Computed values

formula, symmetry, case, theory, remark, result
Sn₂Ge₂SSe₂Te, Pm, 4.5 GPa, rev-vdW-DF2, -, maximum first-shell bond length around selenium 2.799 Å; volumetric change -10.47 %
IrPtSi₂, P2₁/m, -, DFT-PBE, -, shortest Ir–neighbor distance in the first coordination shell 2.409 Å; maximum first-shell bond length around iridium 3.029 Å
BiSb₃Se₂Te₄, -, "freestanding sheet, +1.6% in-plane uniaxial strain perpendicular to the shortest lattice vector", PET-OMAD-S (machine-learned potential), -, elastic strain energy 1.103 meV atom⁻¹; uniaxial stress (tension positive) 0.721 N/m
Sc₄GaN₅, R3̄m, cell parameters taken from Sc₄InN₅, DFT-PBEsol, -, "mean nearest-neighbor separation 2.246 Å; ⟨d_NN⟩ (Ga site, 6-fold coordination) 2.206 Å"
AlAs, -, sheared by +1.5% between the [001] and [110] axes, DFT (LDA), -, m_h* (harmonic average over directions) 0.250 m0; elastic strain energy 0.851 meV atom⁻¹; shear stress σ_s 0.801 GPa
marcasite-type OsP₂, Pnnm, -, DFT (r2SCAN), -, min. optical phonon freq. at Γ (imag. as negative) 157.3 cm⁻¹
Mn₂NiO₃, P3̄m1, "uniaxially strained by -2.4% along [0001], zero transverse strain", DFT-PBE, "doubtful: the cells may differ in a second way, such as a distortion that only some of them made, so their differences needn't come from the stated change", net magnetization 1.72 Bohr magnetons per atom
Al₂B₂N₃P, Pmm2, 2 GPa, rev-vdW-DF2, -, a 2.997 Å; length of lattice vector b 5.946 Å; lattice parameter c 5.343 Å; density ρ 2.591 g/cc; mean nearest-neighbor separation 1.603 Å; shortest Al–neighbor distance in the first coordination shell 1.718 Å